Crystal  Case  Method  Remark  Electric quadrupole coupling constant C_Q of the O-17 nucleus [MHz]
amorphous InGaZnO4 generated with a cooling rate of 270 K/ps  O atom (bonded to 2 In, 1 Ga and 1 Zn at 1.81 to 2.45 Å), quenched sample no. 5, free of defects  r²SCAN with semicore states  such values missed their lab check; a learned potential made the glass  2.46